First-principles data

HSE06 gives an Y_Ag center in L12 Ag3In (1 in every 24 substituted) (remark: doubtful) a substitution energy of -0.7 eV.
vdW-DF3-opt2 predicts that V6Te3Se (Amm2) (remark: doubtful: it includes the strain energy of another functional's geometry) has a ΔHf of -0.3 eV atom⁻¹.
r2SCAN predicts that a Co_Ti center in geikielite (magnesium titanate) (R-3, rhombohedral) (1 in every 8 substituted) has a M_tot per cell of 5 Bohr magnetons and a maximum local spin moment of 3.184 Bohr magnetons.
MACE-MPA-0 (machine-learned potential) predicts that NiPtAl2O8 (nickel platinum aluminum oxide) (Pmmm, orthorhombic) has a maximum phonon frequency at Γ (simulation cell) of 653.7 cm^-1.
HISS predicts that the (10-10) surface of SrAgCu2Sb2 (strontium silver copper antimonide) (P-3m1, trigonal) (film 11.4 angstroms in thickness) has a computed E_gap of 0.0 eV.
AM05 gives the (100) surface of RhAg2F8 (rhodium silver fluoride) (C2/m, monoclinic) (film 14.5 angstroms in thickness) a mean density of states in a window of roughly ±0.2 eV centred on EF of 0.766 states/eV per atom, a spin polarization around the Fermi energy of -55.65 % and a maximum local spin moment of 0.951 Bohr magnetons.
PBEsol gives a Ge_In center (site 2 of 2) in BaIrIn2 intermetallic (R3m, rhombohedral) (1 in every 16 substituted) a substitution energy of -0.2 eV.
PBEsol predicts that the (100) surface of SrZn3 intermetallic (Pmmn, orthorhombic) (film 8.6 angstroms in thickness) has a mean density of states in a window of roughly ±0.2 eV centred on EF of 0.563 states/eV per atom.
SevenNet-0 (machine-learned potential) predicts that a Pb5S2SeTe2(010) slab (Imm2, orthorhombic) (film 6.2 angstroms in thickness) has an E_surf of 0.1 J/m2.
r2SCAN gives Li4SrBi2 (R-3m) a V/N of 25 A^3/atom.
LDA predicts that Na5InS4 (P21/m) (remark: doubtful: it includes the strain energy of another functional's geometry) has a ΔHf of -1.2 eV atom⁻¹.
r2SCAN predicts that the (100) surface of IrPtNi2Al4 intermetallic (I4mm, tetragonal) (film 4.1 angstroms in thickness) has an E_surf of 1.9 J/m2.
TASK gives a palladium sulfide(101) slab (P42/mmc, tetragonal) (film 9.1 angstroms in thickness) a computed direct gap Eg,dir of 0.582 eV. As measured, PdS (P42/m) has a band gap of 1.6 eV (approximate, n-type).
PBEsol gives a Te_Bi center (site 1 of 2) in Rb3KNa2Bi2 intermetallic (P3m1, trigonal) (1 in every 8 substituted) a computed E_LUMO − E_HOMO of 0.000 eV.
HSE06 predicts that the (001) surface of Ta2Mo2C3 (C2/m) (15.6 Å film) has a mean density of states in a window of roughly ±0.2 eV centred on EF of 0.289 states/eV per atom.
PET-OMat-S (machine-learned potential) predicts that a neutral Ta_Nb center in Hf2TaNbC4 (hafnium tantalum niobium carbide) (R-3m, rhombohedral) (32-atom cell, μi = μi(pure element)) has an E_f of -0.3 eV.